RPBE ΔSCF on r²SCAN+rVV10 geometries predicts that a surface Mo atom (bonded to H, O and 10 Mo; 1.2 Å below the adsorbate-free surface's top heavy atom) beside reacted EtSH (split into C2H5S (on Mo) and H (on Mo)) on Mo(110) with half a monolayer of O adsorbed at three-fold hollows in a (2×1) pattern (coverage 0.89 × 10¹⁴ cm⁻²) (remark: its lab check passed, but had no case like this; other products may be lower) has a Mo 3d5/2 binding energy (referenced to the Fermi level, calibrated to one measured line) of 228.03 eV and a molybdenum 3d5/2 core-electron binding energy shift (ΔCEBE) from the same level in the substrate of 0.13 eV.